Calculated properties

YbCoIn5 in P4/mmm, Sn substituting for In (Sn_{In}) (12-fold site), site fraction 1/20
functional: PET-OMat-S (machine-learned potential)
substitutional energy: 0.0 eV

In3Sb2(10-10) slab in P-3m1, d_slab = 12.7 Å
functional: LDA
remark: doubtful: it includes the strain energy of another functional's geometry
surface energy σ: 0.6 J/m^2

Ti4Mo(010) slab in P21/m, d_slab = 8.7 Å
functional: SevenNet-0 (machine-learned potential)
remark: doubtful
surface energy σ: 1.8 J/m^2

CoRuAg3Cu3 in P2/m
functional: HSE06
net spin moment: 0.4 μB per atom